Crystal & Symmetry & Case & Theory & Remark & Result \\
\hline
Sb1 Se3 Y1 & P21/m, #11 & Te-on-Sb substitution (TeSb) & HSE06 & - & trap level Et − Ev (1-/1+) 0.69 eV; trap depth Ec − Et (1-/1+) 0.65 eV \\
TiGeO4 & Cmmm & Cl on O's site, site 4h at 0.2 0 0.5 & r²SCAN with HSE06 band edges & further charges may be stable & trap level Et − Ev (0/1+) 2.75 eV; donor ionization energy (0/1+) 0.14 eV \\
Li2PtH6 (lithium hexahydridoplatinate(IV)) & Fm-3m, #225 & Pt self-interstitial (Pt_i) & r²SCAN with HSE06 band edges & further charges may be stable & E_ZPL (electron capture, initial charge +2) 2.03 eV; Franck–Condon shift for electron capture at charge +2 0.67 eV; average phonon energy for electron capture in charge state +2 97 meV; classical electron capture barrier for charge state +2 0.70 eV; peak photon energy emitted if electron capture by the +2 charge state is radiative 1.37 eV; emission bandwidth at 300 K for electron capture by a center of charge +2 0.61 eV \\
Au1 Ca2 N1(0 1 0) slab & Cmcm, #63 & Au-terminated, with Ca beneath & r2SCAN & - & out-of-plane displacement of outer gold atoms (positive away from the slab centre) -0.14 Å \\